Simulation summary

Formula	Case	Theory	Remark	Result
bare TiN(100)	RuO4 adsorbed on a full inhibitor layer of thiophene (bound by thiophene → C4H3S* + ½ H2; 3.9 per nm²), less one molecule per cell,, 1.78 nm² cell	r²SCAN+rVV10	not checked against measurements; its electronic state is in doubt	molecular adsorption energy (negative if bound) -4.86 eV
gaseous ReO3(OH)	name: hydroxotrioxorhenium	ωB97X-D3(BJ)	-	zero-point energy 0.636 eV; lowest harmonic wavenumber 162 cm-1; highest harmonic wavenumber 3872 cm-1